When tin-site zinc (Zn(Sn)) in rutile tin dioxide (charge -2, atom: O with 2 Sn at 1.99 to 2.01 Å and 1 Zn at 2.11 Å, 2.1 Å from the defect) is calculated with PBEsol ΔSCF on r²SCAN geometries (remark: such values missed their lab check), the O 1s core-level shift (CLS) referenced to the ideal bulk crystal is -1.41 eV.

We ran scalar-relativistic CCSD(T) on the isolated neutral B–Cr diatomic system (lowest-lying state found, measured from the free-atom dissociation limit) (remark: not checked against measurements) and found that its V(r = 1.4 Å) is 1.522 eV, its V(r = 1.5 Å) is 0.460 eV and its V(r = 1.6 Å) is -0.117 eV.